Computed values

Crystal & Case & Method & Remark & ΔE relative to the polar Pca2_1 film [meV per formula unit] \\
\hline
t-phase HfO$_2$ (space group P42/nmc) with 6.25 cation% Al and 6.25 cation% Nb & epitaxially strained to the (001) plane of the polar phase at 0% biaxial strain, in its own lowest-energy orientation, single Hf$_{28}$Al$_2$Nb$_2$O$_{64}$ SQS & LDA & the same calculation in r2SCAN+rVV10 missed its lab check; the tetragonal cell is distorted, and is tetragonal only on average & 35.2 \\
Pca2₁ ZrO$_2$ with 6.25% Lu on cation sites, compensated by vacancies on 1.56% of O sites & epitaxially strained to the (111) plane of the polar phase at +2% biaxial strain, in its own lowest-energy orientation, single Zr$_{30}$Lu$_2$O$_{63}$ SQS & PBEsol & not checked against measurements & 0.0 \\
O-deficient antipolar orthorhombic (Pbca) ZrO$_2$ with 3.12% of the O sites vacant, uncompensated & coherent with the polar phase's (001) plane at +2% biaxial strain, in its own energetically preferred orientation, Zr$_{32}$O$_{62}$ simulation cell & LDA & not checked against measurements & -18.4 \\
Pca2₁ HfO$_2$ with 12.5% Sc on cation sites, compensated by vacancies on 3.12% of O sites & epitaxially strained to the (001) plane of the polar phase at -2% biaxial strain, in its own lowest-energy orientation, single Hf$_{28}$Sc$_4$O$_{62}$ SQS & PBEsol & not checked against measurements & -23.7 \\
Ga-substituted m-phase ZrO$_2$ (P21/c) with a Ga cation fraction of 6.25% and a compensating O-vacancy fraction of 1.56% & epitaxially strained to the (001) plane of the polar phase at -2% biaxial strain, in its own lowest-energy orientation, single Zr$_{30}$Ga$_2$O$_{63}$ SQS & HSE06 on r2SCAN+rVV10 geometries & not checked against measurements & -45.1 \\
Pca2₁ HfO$_2$ with 6.25% Sr on cation sites, compensated by vacancies on 3.12% of O sites & epitaxially strained to the (001) plane of the polar phase at +2% biaxial strain, in its own lowest-energy orientation, single Hf$_{30}$Sr$_2$O$_{62}$ SQS & r2SCAN+rVV10 & not checked against measurements & -19.1 \\
Y:HfO$_2$ in the antipolar Pbca phase, 12.5 cation% Y, with compensating V_O on 3.12% of O sites & epitaxially strained to the (001) plane of the polar phase at +2% biaxial strain, in its own lowest-energy orientation, single Hf$_{28}$Y$_4$O$_{62}$ SQS & LDA & not checked against measurements & -20.1 \\
Zn-substituted m-phase Hf$_{0.5}$Zr$_{0.5}$O$_2$ (P21/c) with a Zn cation fraction of 3.12% and a compensating O-vacancy fraction of 1.56% & epitaxially strained to the (001) plane of the polar phase at +2% biaxial strain, in its own lowest-energy orientation, single Zr$_{16}$Hf$_{15}$ZnO$_{63}$ SQS & PBEsol & not checked against measurements & -84.7 \\
monoclinic Hf$_{0.5}$Zr$_{0.5}$O$_2$, space group P21/c, with Sn substituted on 6.25% of the cation sublattice & epitaxially strained to the (001) plane of the polar phase at -2% biaxial strain, in its own lowest-energy orientation, single Hf$_{15}$Zr$_{15}$Sn$_2$O$_{64}$ SQS & r2SCAN & not checked against measurements & -43.5 \\
Pca2₁ ZrO$_2$ with 6.25% La on cation sites, compensated by vacancies on 1.56% of O sites & epitaxially strained to the (111) plane of the polar phase at 0% biaxial strain, in its own lowest-energy orientation, single Zr$_{30}$La$_2$O$_{63}$ SQS & HSE06 on r2SCAN+rVV10 geometries & not checked against measurements & 0.0 \\
tetragonal (P42/nmc) HfO2 with La on 6.25% of the cation sites and compensating vacancies on 1.56% of the O sites & clamped to the polar phase's (111) plane at +1% biaxial strain, in its own lowest orientation, one quasi-random Hf30La2O63 cell & r2SCAN & the same calculation in r2SCAN+rVV10 missed its lab check; the tetragonal cell is distorted, and is tetragonal only on average & 25.3 \\
Gd-doped Pbcn HfO$_2$ (6.25 cat.% Gd) with compensating O vacancies on 1.56% of O sites & epitaxially strained to the (001) plane of the polar phase at -3% biaxial strain, in its own lowest-energy orientation, single Hf$_{30}$Gd$_2$O$_{63}$ SQS & HSE06 on r2SCAN+rVV10 geometries & not checked against measurements & -43.8 \\
polar o-Hf$_{0.5}$Zr$_{0.5}$O$_2$ co-doped on the cation sublattice with Y (6.25%) and Ta (6.25%) & epitaxially strained to the (001) plane of the polar phase at 0% biaxial strain, in its own lowest-energy orientation, single Hf$_{14}$Zr$_{14}$Y$_2$Ta$_2$O$_{64}$ SQS & LDA & not checked against measurements & 0.0 \\
Nd-substituted m-phase ZrO$_2$ (P21/c) with a Nd cation fraction of 6.25% and a compensating O-vacancy fraction of 1.56% & epitaxially strained to the (001) plane of the polar phase at +2% biaxial strain, in its own lowest-energy orientation, single Zr$_{30}$Nd$_2$O$_{63}$ SQS & PBEsol & not checked against measurements & -58.3 \\
Be:HfO$_2$ in the antipolar Pbca phase, 3.12 cation% Be, with compensating V_O on 1.56% of O sites & epitaxially strained to the (001) plane of the polar phase at -2% biaxial strain, in its own lowest-energy orientation, single Hf$_{31}$BeO$_{63}$ SQS & LDA & not checked against measurements & -38.8 \\
Er-substituted m-phase ZrO$_2$ (P21/c) with an Er cation fraction of 6.25% and a compensating O-vacancy fraction of 1.56% & epitaxially strained to the (001) plane of the polar phase at -2% biaxial strain, in its own lowest-energy orientation, single Zr$_{30}$Er$_2$O$_{63}$ SQS & HSE06 on r2SCAN+rVV10 geometries & not checked against measurements & -36.4 \\